{"formula": "the aqueous cleavage of the Al-As bond of Al(OH)2(H2O)-AsH2 (a cluster model of AlAs) by HF", "case": "3 further explicit waters, etchant at 1 mol/L, a path on which the metal first binds the new group", "xc": "PBE0-D3(BJ)/SMD//B3LYP-D4", "remark": "this method missed its lab check; includes the metal's uptake of water; the metal may hold too few waters", "free energy of the product complex with respect to the isolated reactants at 25 °C [kJ mol⁻¹]": -108.5}
{"formula": "Si–O bond-breaking reaction with two HF in aqueous etching of SiO2, modeled by the Si(OSiH3)3-OSiH3 cluster", "case": "with 3 extra water molecules treated explicitly, 1 mol L⁻¹ preassembled etchant, via an associative pathway", "xc": "ωB97M-V/C-PCM//B3LYP-D4", "remark": "this method missed its lab check", "free energy of the product complex with respect to the isolated reactants at 25 °C [kJ mol⁻¹]": 41.6}
{"formula": "Si-Si cleavage reaction between F⁻(aq) and the Si(SiH3)(OH)2-SiH3 cluster model of silicon", "case": "no further explicit solvent waters, etchant at 1 M, associative pathway", "xc": "ωB97M-V/SMD//B3LYP-D4", "remark": "this method missed its lab check; with so few waters the separated reactants lie too high, so the etchant seems too reactive", "free energy of the product complex with respect to the isolated reactants at 25 °C [kJ mol⁻¹]": -145.0}
{"formula": "OH⁻-induced splitting of Ge(SiH3)(OH)2-SiH3 (SiGe model cluster) at its Ge–Si bond under aqueous conditions", "case": "6 added explicit waters, c(etchant) = 1 mol/L, along the associative path", "xc": "r2SCAN-D4/SMD//B3LYP-D4", "remark": "this method missed its lab check", "free energy of the product complex with respect to the isolated reactants at 25 °C [kJ mol⁻¹]": -29.9}
{"formula": "the aqueous cleavage of the Si-N bond of Si(NH2)(OH)2-N(SiH3)2 (a cluster model of silicon nitride) by water (helped by NH3)", "case": "3 further explicit waters, etchant at 1 mol/L, associative path", "xc": "LC-ωPBE-D3(BJ)/SMD//B3LYP-D4", "remark": "this method missed its lab check", "free energy of the product complex with respect to the isolated reactants at 25 °C [kJ mol⁻¹]": -28.0}
{"formula": "the aqueous cleavage of the Si-As bond of SiH2(OH)-AsH2 (a cluster model of arsenic-doped silicon) by water (helped by NH3)", "case": "3 further explicit waters, etchant at 1 mol/L, associative path", "xc": "LC-ωPBE-D3(BJ)/SMD//B3LYP-D4", "remark": "this method missed its lab check", "free energy of the product complex with respect to the isolated reactants at 25 °C [kJ mol⁻¹]": -41.3}
{"formula": "HF2⁻-induced splitting of Ga(OH)F(H2O)-OGa(OH)2(H2O) (Ga2O3 model cluster) at its Ga–O bond under aqueous conditions", "case": "3 additional explicit water molecules, 1 M etchant, pathway in which the metal first binds the incoming group", "xc": "r2SCAN-D4/SMD//B3LYP-D4", "remark": "this method missed its lab check; includes the metal's uptake of water; the metal may hold too few waters; forms with a further bridge, which can be much lower, were left out", "free energy of the product complex with respect to the isolated reactants at 25 °C [kJ mol⁻¹]": -56.6}
{"formula": "aqueous-phase hydrolysis of the Si-O linkage by water in the Si(OH)F2-OSiH3 cluster representing SiO2", "case": "associative pathway in pure water, 2 extra explicit H2O", "xc": "LC-ωPBE-D3(BJ)/SMD//B3LYP-D4", "remark": "this method missed its lab check", "free energy of the product complex with respect to the isolated reactants at 25 °C [kJ mol⁻¹]": 19.7}
{"formula": "the aqueous cleavage of the Si-Cl bond of Si(SiH3)3-Cl (a cluster model of silicon after a halogen's etch) by acid hydrolysis with H3O⁺", "case": "1 further explicit water, etchant at 1 mol/L, direct path with no adduct", "xc": "ωB97M-V/C-PCM//B3LYP-D4", "remark": "this method missed its lab check; a structure keeps a stray imaginary mode; with so few waters the separated reactants lie too high, so the etchant seems too reactive", "free energy of the product complex with respect to the isolated reactants at 25 °C [kJ mol⁻¹]": 79.5}
{"formula": "the aqueous cleavage of the Al-N bond of Al(NH2)2(NH3)-NHAl(NH2)2(NH3) (a cluster model of AlN) by F⁻", "case": "3 further explicit waters, etchant at 1 mol/L, a path on which the metal first binds the new group", "xc": "ωB97M-V/SMD//B3LYP-D4", "remark": "this method missed its lab check; includes the metal's uptake of water; the metal may hold too few waters; forms with a further bridge, which can be much lower, were left out", "free energy of the product complex with respect to the isolated reactants at 25 °C [kJ mol⁻¹]": -134.4}
{"formula": "the aqueous cleavage of the Si-O bond of Si(OH)2F-OSiH3 (a cluster model of SiO2) by H3PO4", "case": "no further explicit waters, etchant at 1 mol/L, associative path", "xc": "LC-ωPBE-D3(BJ)/SMD//B3LYP-D4", "remark": "this method missed its lab check", "free energy of the product complex with respect to the isolated reactants at 25 °C [kJ mol⁻¹]": 31.7}
{"formula": "Si–Si bond breaking by HF attack on Si(OH)F2-SiH3 in water (cluster model for Si)", "case": "3 added explicit waters, c(etchant) = 1 mol/L, along the associative path", "xc": "DLPNO-CCSD(T)/CBS//B3LYP-D4 plus ωB97M-V/SMD solvation", "remark": "this method missed its lab check", "free energy of the product complex with respect to the isolated reactants at 25 °C [kJ mol⁻¹]": -93.3}
{"formula": "Ge-Ge bond cleavage by F⁻ in the germanium cluster model Ge(GeH3)(OH)2-GeH3 in water", "case": "4 added explicit waters, c(etchant) = 1 mol/L, along the associative path", "xc": "ωB97M-V/SMD//B3LYP-D4", "remark": "this method missed its lab check", "free energy of the product complex with respect to the isolated reactants at 25 °C [kJ mol⁻¹]": 39.3}
{"formula": "Ge–H bond cleavage by F⁻ in the germanium cluster model GeH(GeH3)F–H in aqueous solution", "case": "3 added explicit waters, c(etchant) = 1 mol/L, along the associative path", "xc": "LC-ωPBE-D3(BJ)/SMD//B3LYP-D4", "remark": "this method missed its lab check", "free energy of the product complex with respect to the isolated reactants at 25 °C [kJ mol⁻¹]": 9.9}
{"formula": "the aqueous cleavage of the Si-O bond of Si(OH)2F-OSiH3 (a cluster model of SiO2) by HF", "case": "6 further explicit waters, etchant at 1 mol/L, associative path", "xc": "ωB97M-V/C-PCM//B3LYP-D4", "remark": "this method missed its lab check", "free energy of the product complex with respect to the isolated reactants at 25 °C [kJ mol⁻¹]": 19.1}
{"formula": "borosilicate glass B-O scission by OH⁻ (aqueous, cluster model B(OH)2-OSi(OH)3)", "case": "6 added explicit waters, c(etchant) = 1 mol/L, along the associative path", "xc": "PBE0-D3(BJ)/SMD//B3LYP-D4", "remark": "this method missed its lab check", "free energy of the product complex with respect to the isolated reactants at 25 °C [kJ mol⁻¹]": -22.8}